| formula | case | theory | remark | A(¹⁸¹Ta) principal component (smallest in magnitude) [MHz] | ¹⁸¹Ta hyperfine matrix eigenvalue with the middle absolute value [MHz] | ¹⁸¹Ta hyperfine tensor principal value of largest magnitude [MHz] |
|---|---|---|---|---|---|---|
| beta-silicon nitride | Ta interstitial (Ta$_{i}$), charge +2, spin 3/2, about S6 symmetry, nucleus: Ta with 6 N at 2.37 Å, part of the defect and with the most spin | HSE | transition-metal guests' couplings missed their lab check; much of the isotropic part may be the PAW potential's error; the PAW potential made test molecules' isotropic parts too large; the orbital term is left out, and may be large; the isotropic part lacks core polarization; in a test radical the isotropic part was over 25% off the all-electron value | 225 | 225 | 225 |